DFT results

Cd2GaAlAs2S2 in P21 / DFT (r2SCAN) / shear modulus μ: 29 GPa / Young's modulus E: 76 GPa
TlGaO2 in R-3m / DFT (r2SCAN) / shear modulus μ: 44 GPa / Young's modulus E: 119 GPa
HfNbC2 in P4/nmm / DFT (r2SCAN) / shear modulus μ: 208 GPa / Young's modulus E: 498 GPa
Y2Hf2N3 in C2/m / DFT (r2SCAN) / shear modulus μ: 113 GPa / Young's modulus E: 277 GPa
InGa5Al2N8 in I-4m2 / r2SCAN+rVV10 / shear modulus μ: 103 GPa / Young's modulus E: 263 GPa
MgIr3Ge2 in Pnma / DFT (r2SCAN) / shear modulus μ: 49 GPa / Young's modulus E: 133 GPa
Bi3Sb2I5F10 in P-1 / r2SCAN+D4 / shear modulus μ: 10 GPa / Young's modulus E: 24 GPa
ZrRuB in Pmma / DFT (r2SCAN) / shear modulus μ: 144 GPa / Young's modulus E: 358 GPa
Pb2ZrO6 in Pbcn / DFT (r2SCAN) / shear modulus μ: 54 GPa / Young's modulus E: 144 GPa
ZnMoO4 in P2/c / DFT (r2SCAN) / shear modulus μ: 38 GPa / Young's modulus E: 104 GPa
Be2PoTe in I-42d / DFT (r2SCAN) / shear modulus μ: 38 GPa / Young's modulus E: 94 GPa
Lu2IrO6 in P42/mnm / DFT (r2SCAN) / shear modulus μ: 71 GPa / Young's modulus E: 188 GPa
ZnPtSe2 in P42/mmc / r2SCAN+rVV10 / shear modulus μ: 14 GPa / Young's modulus E: 40 GPa
CsSc5Zr2Te12 in C2/m / r2SCAN+rVV10 / shear modulus μ: 14 GPa / Young's modulus E: 36 GPa
KCuNpS3 in Cmcm / DFT (r2SCAN) / shear modulus μ: 21 GPa / Young's modulus E: 52 GPa
AcPt2As2 in Pnma / DFT (r2SCAN) / shear modulus μ: 37 GPa / Young's modulus E: 100 GPa
Na5Nd4Au(BO3)6 in Cm / DFT (r2SCAN) / shear modulus μ: 47 GPa / Young's modulus E: 121 GPa
NbPtAl in Cmcm / DFT (r2SCAN) / shear modulus μ: 110 GPa / Young's modulus E: 281 GPa
NaBr in F-43m / r2SCAN+rVV10 / shear modulus μ: 2 GPa / Young's modulus E: 5 GPa [measured: NaBr (NaCl structure, Fm-3m): Young's modulus 29.26 GPa (polycrystal, 298 K, Voigt-Reuss-Hill average of single-crystal constants, from single-crystal elastic constants); NaBr (cubic, Fm-3m): shear modulus 11 GPa (293 K, polycrystalline average calculated from single-crystal elastic data)]
Rh3SbTe2 in P63/mmc / r2SCAN+rVV10 / shear modulus μ: 49 GPa / Young's modulus E: 131 GPa
Cu29Se16 in P1 / DFT (r2SCAN) / shear modulus μ: 9 GPa / Young's modulus E: 25 GPa
AgMgIn2V3O12 in C2/c / DFT (PBEsol) / shear modulus μ: 28 GPa / Young's modulus E: 76 GPa
YPa3N4 in P4/nmm / DFT (r2SCAN) / shear modulus μ: 105 GPa / Young's modulus E: 271 GPa
Mg5Al2Te8 in I-4m2 / r2SCAN+rVV10 / shear modulus μ: 15 GPa / Young's modulus E: 39 GPa
RuTeS in Pbca / r2SCAN+rVV10 / shear modulus μ: 95 GPa / Young's modulus E: 233 GPa
RbGaH3 in P-1 / DFT (r2SCAN) / shear modulus μ: 5 GPa / Young's modulus E: 14 GPa
MnNi2Pt3 in P4/mmm / DFT (r2SCAN) / shear modulus μ: 93 GPa / Young's modulus E: 244 GPa
Sr4V3O10 in I4/mmm / DFT (r2SCAN) / shear modulus μ: 97 GPa / Young's modulus E: 244 GPa
Na8Al6HSi6O26F in P1 / DFT (r2SCAN) / shear modulus μ: 32 GPa / Young's modulus E: 79 GPa
BaSb2As in C2 / r2SCAN+rVV10 / shear modulus μ: 22 GPa / Young's modulus E: 53 GPa
Ba4Pm2Cu5TaO14 in P4/mbm / DFT (r2SCAN) / shear modulus μ: 58 GPa / Young's modulus E: 150 GPa
BaTa6Re4As4 in P4/mmm / r2SCAN+rVV10 / shear modulus μ: 69 GPa / Young's modulus E: 175 GPa